Computed values

## free-standing monolayer 1H-MoS2 with a 21.8°, Mo-Mo-bonded 5-7 tilt boundary and one adsorbed Cr atom, as adsorbed
r2SCAN+rVV10 results
net atomic charge of Cr from Bader analysis: 0.94 e
Hirshfeld spin moment of Cr: 3.42 μB
total magnetic moment: 4 μB
nearest-neighbor Cr–S distance: 2.27 Å
nearest-neighbor Cr–Mo distance: 2.66 Å

## Cu in Fm-3m, Cr on Cu's site at the coherent twin boundary on (111)
r²SCAN results
net atomic charge of Cr from Bader analysis, site nearest the fault plane: 0.75 e
distance between chromium and its closest atom, for Cr on the site nearest the fault plane: 2.562 Å
QTAIM charge of Cr at a site remote from the fault: 0.75 e
dNN(Cr) far from the fault: 2.56 Å
ΔV_rel at a site remote from the fault plane: 3.9 Å³

## TiN in Fm-3m, Cr on Ti's site at the top of the slip by 1/2[1-10] on (110)
r²SCAN results
net atomic charge of Cr from Bader analysis, site nearest the fault plane: 1.32 e
distance between chromium and its closest atom, for Cr on the site nearest the fault plane: 1.988 Å
QTAIM charge of Cr at a site remote from the fault: 1.56 e
dNN(Cr) far from the fault: 2.088 Å
ΔV_rel at a site remote from the fault plane: -1.0 Å³

## one Cr atom on free-standing pristine monolayer h-BN, at 4% biaxial tension, where it lands
r2SCAN+rVV10 results
net atomic charge of Cr from Bader analysis: 0.13 e
Hirshfeld spin moment of Cr: 5.58 μB
total magnetic moment: 6 μB
nearest-neighbor Cr–N distance: 2.50 Å

## one Cr atom on substrate-free monolayer 1H-MoSe2 with a Mo-centred vacancy including three of its first-shell Se atoms (cut from the top face), at the site where it settles coming from above
r2SCAN+rVV10 results
net atomic charge of Cr from Bader analysis: 0.86 e
Hirshfeld spin moment of Cr: 3.06 μB
total magnetic moment: 2 μB
nearest-neighbor Cr–Se distance: 2.42 Å
nearest-neighbor Cr–Mo distance: 2.77 Å

## cubic Al3Sc in Pm-3m, Cr-on-Sc substitution (Cr_Sc)
r²SCAN results
q_Bader(Cr): 0.21 e
atomic magnetic moment of chromium: 3.12 μB
Ω_rel: -6.7 Å³
shortest Cr-Al interatomic distance: 2.83 Å

## cubic NiAl in Pm-3m, Cr substituting for Ni at the (112) antiphase boundary, fault vector 1/2[11-1]
r²SCAN results
net atomic charge of Cr from Bader analysis, site nearest the fault plane: -0.01 e
distance between chromium and its closest atom, for Cr on the site nearest the fault plane: 2.53 Å
QTAIM charge of Cr at a site remote from the fault: -0.33 e
dNN(Cr) far from the fault: 2.554 Å
ΔV_rel at a site remote from the fault plane: 5.4 Å³

## Cr adatom on a free-standing 1H-NbS2 monolayer containing a single top-layer S vacancy, at the site where it settles coming from above
rev-vdW-DF2 results
net atomic charge of Cr from Bader analysis: 0.90 e
Hirshfeld spin moment of Cr: 2.81 μB
total magnetic moment: 3.76 μB
nearest-neighbor Cr–S distance: 2.19 Å
nearest-neighbor Cr–Nb distance: 2.87 Å

## single Cr atom on free-standing graphene with a V_C monovacancy, 4% biaxial tensile strain, as adsorbed
r2SCAN+rVV10 results
net atomic charge of Cr from Bader analysis: 1.24 e
Hirshfeld spin moment of Cr: 2.47 μB
total magnetic moment: 2 μB
nearest-neighbor Cr–C distance: 1.87 Å

## single Cr atom on freestanding pristine monolayer 1H-WSe2, as adsorbed
r2SCAN+rVV10 results
net atomic charge of Cr from Bader analysis: 0.47 e
Hirshfeld spin moment of Cr: 5.00 μB
total magnetic moment: 6 μB
nearest-neighbor Cr–Se distance: 2.64 Å

## cubic Ag in Fm-3m, Cr_Ag at the ISF on the (111) plane
r²SCAN results
net atomic charge of Cr from Bader analysis, site nearest the fault plane: 0.74 e
distance between chromium and its closest atom, for Cr on the site nearest the fault plane: 2.896 Å
QTAIM charge of Cr at a site remote from the fault: 0.74 e
dNN(Cr) far from the fault: 2.896 Å
ΔV_rel at a site remote from the fault plane: -0.6 Å³

## lone chromium adatom on suspended monolayer 1H-MoTe2 with one oxygen dopant replacing an Te atom of the upper face, as adsorbed, bottom-side approach
r2SCAN+rVV10 results
net atomic charge of Cr from Bader analysis: 0.54 e
Hirshfeld spin moment of Cr: 4.74 μB
total magnetic moment: 6 μB
nearest-neighbor Cr–Te distance: 2.73 Å

## gaseous dichlorodioxochromium (CrO2Cl2), Cr atom (bonded to 2 O and 2 Cl), molecule in vacuo
r2SCAN on r2SCAN+rVV10 geometries results
net Bader charge of the chromium atom in the ground state: 1.95 e
net Bader charge of the core-ionized chromium atom, core-hole charge included: 1.70 e

## isolated Cr atom on substrate-free 1H-WS2 single layer with a same-side S vacancy pair on nearest-neighbour sites of the upper face, at the site where it settles coming from above
r2SCAN+rVV10 results
net atomic charge of Cr from Bader analysis: 0.72 e
Hirshfeld spin moment of Cr: 3.98 μB
total magnetic moment: 4 μB
nearest-neighbor Cr–W distance: 2.62 Å